Formula; Space group; Method; Remark; Semilocal E_g(surface)/E_g(bulk) [%]
Ag3NSeO3; R3c; derived from a search for surface states (r2SCAN); -; 96
ZnSn(BO3)2; R-3; derived from a search for surface states (r2SCAN); may differ on a face or cut of like energy; 92
CuSe3Br; Pmna; derived from a search for surface states (r2SCAN+rVV10); may differ on a face or cut of like energy; 99
h-yttrium indium oxide; -; derived from a search for surface states (r2SCAN); -; 94
Sr8PtSi2O14; C2; derived from a search for surface states (r2SCAN); may differ on a face or cut of like energy; 97
DyCuOSe; P4/nmm; derived from a search for surface states (r2SCAN); "may differ on a face or cut of like energy; 4f levels left out"; 75
OsSbS; P21/c; derived from a search for surface states (r2SCAN); may differ on a face or cut of like energy; 26
ZnBeO2 (zinc beryllium oxide); I-42d; derived from a search for surface states (r2SCAN); may differ on a face or cut of like energy; 97
Tl2ZnGeTe4; I-42m; derived from a search for surface states (r2SCAN); "may differ on a face or cut of like energy; a narrow gap among heavy atoms, without spin-orbit coupling"; 100
AgAl3As2Se2; P-4m2; derived from a search for surface states (r2SCAN); -; 100
Ba4Nb2WO12; R-3m; derived from a search for surface states (r2SCAN); -; 98
In3AlO6 (indium aluminum oxide); R-3; derived from a search for surface states (r2SCAN); may differ on a face or cut of like energy; 47
alpha-copper gallium oxide; -; derived from a search for surface states (r2SCAN+rVV10); -; 85
Cu2GaAlSeS3; P1; derived from a search for surface states (r2SCAN); may differ on a face or cut of like energy; 100
wulfenite (lead molybdate); I41/a; derived from a search for surface states (r2SCAN); may differ on a face or cut of like energy; 96
Sr2Si5N8; Pmn21; derived from a search for surface states (r2SCAN); -; 72